First-principles data

Q: What does r²SCAN+U+rVV10 give for MnNbI4Cl2 (space group C2)?
A: The mass density is 4.50 g/cc and the signed distance to the hull of all other phases (positive above) is 54 meV atom⁻¹.

Task: estimate the r²SCAN result for Ba3Gd4O9 (space group R32).
Answer: formation enthalpy -3.36 eV atom⁻¹

Q: What does r²SCAN give for aragonite-type strontium carbonate?
A: The net magnetic moment μ is 0.00 μB/atom.

Q: What does r²SCAN+rVV10 give for SnAs2Te4 (space group R-3m)?
A: The mass density is 6.35 g/cc, the signed distance to the hull of all other phases (positive above) is 30 meV atom⁻¹ and the cohesive energy (E_coh) is 2.86 eV atom⁻¹.

Task: estimate the diffusion Monte Carlo on cohesion (with LDA's fixed nodes, against r²SCAN+rVV10) result for ScSiTe3 (space group R-3).
Answer: diffusion Monte Carlo correction to the cohesive energy -0.14 eV atom⁻¹

Q: What does r²SCAN give for RuIrO4 (space group I41md)?
A: The V/N is 10.5 Å³ per atom.

Task: estimate the r²SCAN result for lithium platinate (Li2PtO3) (space group C2/m).
Answer: V/N 9.3 Å³ per atom

Task: estimate the an optimally tuned hybrid result for (NH4)2B4O7·H2O (space group Fdd2).
Answer: calculated band-gap energy 8.61 eV